Computed values

Calculations on the reaction Ti(NMe2)4 → C8H23N4Ti* + H* (by C-H scission; Ti(NMe2)4 = tetrakis(dimethylamido)titanium) at a full inhibitor layer of butanethiol (bound by BuSH → C4H9S* + ½ H2; 5.7 per nm²), less one molecule per cell, on bare ruthenium(0001) (surface cell area 1.57 nm²) with r2SCAN+rVV10 (remark: not checked against measurements; a product has no bond to the surface, and might desorb) yield a reaction energy from the separated reactants to the adsorbed products of 0.34 eV.
With rev-vdW-DF2//r2SCAN+rVV10, we obtain for the reaction C6H15OSi* + H* → C6H16OSi at a full inhibitor layer of butyl(dimethylamino)dimethylsilane (bound by SiMe2(nBu)(NMe2) + H* → SiC6H15* + C2H7N; 2.5 per nm²) on amorphous HfO<sub>2</sub> with 6.7 OH/nm² (surface cell area 1.19 nm²) (remark: r2SCAN+rVV10 missed its lab check on layers' densities and losses; one patch of a glass that a learned potential made) a ΔE<sub>rxn</sub> (adsorbed products) of 0.20 eV.
Calculations on the reaction SiH4 → SiH3* + H* on amorphous Al<sub>2</sub>O<sub>3</sub> with 7.2 OH/nm² (surface cell area 1.11 nm²) with rev-vdW-DF2//r2SCAN+rVV10 (remark: not checked against measurements; one patch of a glass that a learned potential made; the slab has a lower form) yield an adsorbed-product state energy with respect to the isolated reactants (with annealing of the surface) of 0.28 eV.
Calculations on the reaction [C4H9O3P]H* + MoCl5 → [C4H9O3P]MoCl4* + HCl at a full inhibitor layer of butylphosphonic acid (bound by BuPO3H2 + OH* → PC4H10O3* + H2O; 3.4 per nm²) on amorphous SiO<sub>2</sub> with 4.1 OH/nm² (surface cell area 1.45 nm²) with r2SCAN+rVV10 (remark: not checked against measurements; a chelated product may be lower; one patch of a glass that a learned potential made; the slab has a lower form) yield a reaction energy from the separated reactants to the adsorbed products of -0.64 eV and a ΔE<sub>r</sub> for non-interacting reactants going to non-interacting products of 0.03 eV.
Calculations on the dissociation of adsorbed CH<sub>3</sub>CH into adsorbed CH<sub>3</sub>C and H on Mo(110) with r2SCAN+rVV10//rev-vdW-DF2 (remark: not checked against measurements) yield a reaction energy with each species adsorbed separately of -0.83 eV.
With optB88-vdW//rev-vdW-DF2, we obtain for the reaction Ti(N(CH3)2)(NH2)* → Ti(HN(CH3)2)(NH)* on N/Ti-terminated TiN(100) (remark: this method puts whole depositions too far uphill) a reaction energy with each species adsorbed separately of 1.23 eV.
With optB88-vdW//r2SCAN+rVV10, we obtain for the reaction SiH3(NSi2H6) → SiH2(NSi2H6)* + H* on bare W(110) (1.13 nm² cell) (remark: not checked against measurements) a reaction energy from the separated reactants to the adsorbed products of -5.75 eV.
Calculations on the reaction cyclo[CH(SiH2)CHCHCHCH]* → cyclo[CH(SiH)CHCHCHCH]* + H* on Si-terminated TiSi(210) (axes b < c < a) with optB88-vdW//rev-vdW-DF2 (remark: not checked against measurements) yield a reaction energy with each species adsorbed separately of 0.07 eV.
Calculations on hydrogen transfer from adsorbed SiH<sub>2</sub>F to the Si-terminated (10-11) surface of hexagonal MoSi<sub>2</sub> to form adsorbed SiHF with optB88-vdW//rev-vdW-DF2 (remark: not checked against measurements; the surface itself rearranges; a pose with a barely broken bond is lower) yield a reaction energy with each species adsorbed separately of -0.59 eV.
With rev-vdW-DF2//r2SCAN+rVV10, we obtain for the reaction Ru(tmm)(CO)3 → Ru(tmm)(CO)2* + CO (Ru(tmm)(CO)3 = tricarbonyl(trimethylenemethane)ruthenium) at a full inhibitor layer of trichloro(propyl)silane (bound by Si(nPr)Cl3 + H* → SiC3H7Cl2* + HCl; 2.6 per nm²) on a-Si<sub>3</sub>N<sub>4</sub> with 4.3 NH<sub>2</sub>/nm² and 4.3 NH/nm² (surface cell area 1.16 nm²) (remark: not checked against measurements; its edge-sharing tetrahedra may be unusually reactive; one patch of a glass that a learned potential made; the slab has a lower form) a reaction energy from the separated reactants to the adsorbed products of 1.34 eV and a ΔE<sub>r</sub> for non-interacting reactants going to non-interacting products of 1.49 eV.
Calculations on the reaction CHOH* → CH* + OH* on Co/Si-terminated CoSi2(110) with r2SCAN+rVV10//rev-vdW-DF2 (remark: not checked against measurements) yield a reaction energy with each species adsorbed separately of -1.59 eV.
With PBE0-D3(BJ) on r2SCAN+rVV10 geometries, we obtain for the reaction Si-N + HF → Si-F + H-N of one molecule with one Si-N bond in Si<sub>40</sub>O<sub>40</sub>N<sub>18</sub>C<sub>10</sub>H<sub>14</sub> model of amorphous SiOCN with 11 at.% hydrogen (site-averaged over 3 representative bonds) (remark: the same calculation in r2SCAN+rVV10 missed its lab check on reaction energies; the glass is a bond-switching model; at some sites the attacked bond doesn't fully break) an overall reaction energy from the free gas molecule and guest-free glass to the product (negative if downhill) of 0.60 eV.
With optB88-vdW//r2SCAN+rVV10, we obtain for the reaction O-H* + HfCl4 → O-HfCl3* + HCl at a full inhibitor layer of acetic acid (bound by AcOH + OH* → C2H3O2* + H2O; 3.8 per nm²), less one molecule per cell, on disordered RuO<sub>2</sub> on Ru(0001) with an OH density of 3.8 nm⁻² (ruthenium native-oxide model) (surface cell area 1.57 nm²) (remark: not checked against measurements; its electronic state is in doubt; one patch of a glass that a learned potential made; other bonds change too; the reference layer relaxed to a lower form) a ΔE<sub>r</sub> for non-interacting reactants going to non-interacting products of -1.22 eV.
With optB88-vdW//rev-vdW-DF2, we obtain for the dissociation of adsorbed BBB into adsorbed B2 and B on Ir(111) (remark: not checked against measurements) a reaction energy with each species adsorbed separately of -0.14 eV.
With r2SCAN+rVV10//rev-vdW-DF2, we obtain for the reaction CH<sub>3</sub>CH(C)NCHCNCCH<sub>2</sub>* + O* → CH<sub>3</sub>CH(C)NCHCNCCH* + OH* on the Ni(111) surface (remark: not checked against measurements) a reaction energy with each species adsorbed separately of -0.07 eV.
With HSE06-D3(BJ)//r2SCAN+rVV10, we obtain for the reaction BH3(g) → BH2* + H* (dissociative adsorption) at two neighbouring rebonded atoms at a step's foot (bare Si and bare Si) on clean silicon (001) 2×1 surface with SB steps of the rebonded type (4.73 nm² supercell) (remark: not checked against measurements; a structure isn't fully relaxed; the steps were kept buckled, though a level form with spins is lower in some methods) a reaction energy with the separated reactants as the zero of energy, to the product of -2.30 eV.
With HSE06-D3(BJ)//r2SCAN+rVV10 with a CCSD(T) cluster correction, we obtain for the reaction Cl(g) + H* → HCl(g) (abstraction by a radical) at a surface Ge atom next to Si on Si(001)-(2×1):H (2.36 nm² supercell) (remark: not checked against measurements) an energy change on going from the separated reactants to the separated products of -1.26 eV, an E(adsorbed products) − E(separated reactants), before desorption of -1.44 eV and a desorption energy of the gas-phase product of 0.19 eV.
Calculations on the reaction cyclo[CH2CH2CH2CHCH2CH2CHCH]* → cod* + H* on Rh(211) (cod: 1,5-cyclooctadiene) with rev-vdW-DF2 (remark: not checked against measurements) yield a reaction energy with each species adsorbed separately of -0.47 eV.
Calculations on the elementary step Mo((CH<sub>3</sub>)<sub>3</sub>CNH<sub>2</sub>)(NH<sub>2</sub>)* → Mo(NH<sub>2</sub>)* + (CH<sub>3</sub>)<sub>3</sub>CNH<sub>2</sub>* over β-Mo<sub>2</sub>N(001) with mixed Mo/N termination with r2SCAN+rVV10//rev-vdW-DF2 (remark: this method puts whole depositions too far uphill) yield a reaction energy with each species adsorbed separately of -0.07 eV.
Calculations on the reaction Cl* + H* → HCl(g) (recombinative desorption) at neighbouring atoms of two dimers in one row (Si-Cl and Si-H) on otherwise bare Si(001)-(2×1) with one Sn atom immediately beneath the site (2.36 nm² supercell) with r2SCAN+rVV10 (remark: not checked against measurements) yield a reaction energy to the separated products of 2.65 eV.
With r2SCAN+rVV10//rev-vdW-DF2, we obtain for PH<sub>2</sub>_ads → PH_ads + H_ads on aluminum-terminated RuAl(100) (remark: not checked against measurements) a reaction energy with each species adsorbed separately of 0.05 eV.
With HSE06-D3(BJ)//r2SCAN+rVV10, we obtain for the reaction O-H* + HfCl4 → O-HfCl3* + HCl at a full inhibitor layer of acetylacetone (enol) (bound by Hacac + OH* → C5H7O2* + H2O; 3.1 per nm²), less one molecule per cell, on amorphous Ta<sub>2</sub>O<sub>5</sub> with 4.7 OH/nm² (surface cell area 1.27 nm²) (remark: not checked against measurements; one patch of a glass that a learned potential made; the slab has a lower form) a reaction energy from the separated reactants to the adsorbed products of -2.00 eV and a ΔE<sub>r</sub> for non-interacting reactants going to non-interacting products of -1.63 eV.
With r2SCAN+rVV10, we obtain for the reaction Si-F + NH3 → Si-NH2 + HF of one molecule with one Si-F bond in fluorosilicate glass (SiOF) with 7 atomic percent fluorine (model composition Si<sub>36</sub>F<sub>8</sub>O<sub>68</sub>) (site-averaged over 3 representative bonds) (remark: this method missed its lab check on reaction energies; the glass is a bond-switching model) a final-state energy relative to the free reactant molecule and pristine glass (by-product in the gas phase, negative if exoergic) of 0.78 eV.
With HSE06-D3(BJ)//r2SCAN+rVV10, we obtain for the reaction O-[C5H13O2Si]* + Hf(NMe2)4 → O-Hf(NMe2)3* + [C5H13O2Si]NMe2* (Hf(NMe2)4 = tetrakis(dimethylamido)hafnium) at a full inhibitor layer of trimethoxy(propyl)silane (bound by Si(nPr)(OMe)3 + H* → SiC5H13O2* + CH4O; 2.3 per nm²), less one molecule per cell, on hydroxylated m-ZrO<sub>2</sub>(-111) with 4.5 bridging OH/nm² (surface cell area 1.33 nm²) (remark: not checked against measurements) a reaction energy from the separated reactants to the adsorbed products of -0.19 eV.
Calculations on the reaction C2H5* → C2H4* + H* on Si-terminated TaSi2(10-12) with r2SCAN+rVV10//rev-vdW-DF2 (remark: not checked against measurements) yield a reaction energy with each species adsorbed separately of 0.25 eV.
With optB88-vdW//rev-vdW-DF2, we obtain for the reaction CHNC* + O* → CNC* + OH* on Co(0001) (remark: not checked against measurements) a reaction energy with each species adsorbed separately of 0.41 eV.
With RPBE//rev-vdW-DF2, we obtain for the reaction SiH4* → SiH3* + H* on Si-terminated PtSi(011) (axes b < a < c) (remark: not checked against measurements) a reaction energy with each species adsorbed separately of -1.31 eV.
With r2SCAN+rVV10//rev-vdW-DF2, we obtain for the reaction of Al(CH<sub>3</sub>CH(CH<sub>2</sub>)CH<sub>3</sub>)2* with TiBr<sub>4</sub>* to form Al(CH<sub>3</sub>CH(CH<sub>2</sub>)CH<sub>3</sub>)2Br* and TiBr<sub>3</sub>* on Al-terminated Al<sub>3</sub>Ti(110) (remark: this method puts whole depositions too far uphill; may include the slab's own magnetism; the program warned about an electronic state) a reaction energy with each species adsorbed separately of 0.14 eV.
Calculations on the reaction CH3CH(CH3)NCHCH* → CH3CH(CH3)N* + C2H2* on Ni/Si-terminated NiSi(111) with RPBE//rev-vdW-DF2 (remark: not checked against measurements) yield a reaction energy with each species adsorbed separately of -0.02 eV.
Calculations on the reaction Ti-O + H2 → Ti-H + H-O of one molecule with one Ti-O bond in amorphous TiO2 (at one 1.83 Å bond picked for a low transition state, with the attacked Ti bonded to 6 O, and the leaving O to 2 Ti at an angle of 146° to the bond) with rev-vdW-DF2 on r2SCAN+rVV10 geometries (remark: the same calculation in r2SCAN+rVV10 missed its lab check on reaction energies; a learned potential made the glass; other bonds change too; the search is unsure in glasses with a metal; reducing the cations instead may be far more favourable; the attacked bond doesn't fully break) yield an overall reaction energy from the free gas molecule and guest-free glass to the product (negative if downhill) of 0.86 eV.
Calculations on the reaction Si3H8* + Cl* → SiH3SiH2SiH2* + HCl* on Si-terminated C54-TiSi2(111) with r2SCAN+rVV10//rev-vdW-DF2 (remark: not checked against measurements) yield a reaction energy with each species adsorbed separately of 0.66 eV.
Calculations on the reaction GaCH3* → Ga* + CH3* (decomposition of an adsorbed fragment; the group's CH3 moves to a surface Ge atom that is two bonds from its site) bridging the two atoms of one dimer (Ge and Ge) on (001)-(2×1) surface of Si with a Ge surface layer one atom thick, clean away from the reaction site (2.36 nm² supercell) with rev-vdW-DF2//r2SCAN+rVV10 (remark: not checked against measurements; the initial surface has a lower form; the surface rearranged as it relaxed) yield a reaction energy of -0.97 eV.